DFT results

Within r2SCAN+U, NiGeO3 [R-3] (at 300 K) is found to have an a-axis lattice thermal conductivity of a single 100 nm grain of 10 W/m-K, a grain-interior phonon thermal conductivity parallel to b at 100 nm grain size of 10 W/m-K and a lattice contribution to the thermal conductivity along c within one grain of size 100 nm of 8.7 W/m-K.